First-principles data

formula; symmetry; case; theory; computed minimum direct energy gap [eV]; measured
Ti2CaSrO6; P4/mmm; at 8 GPa; LDA; 2.170; -
4H-ZnS; -; +1.5% shear strain between [11-20] and [1-100]; PW91; 2.194; unstrained ZnS (4H, P63mc): band gap 3.85 eV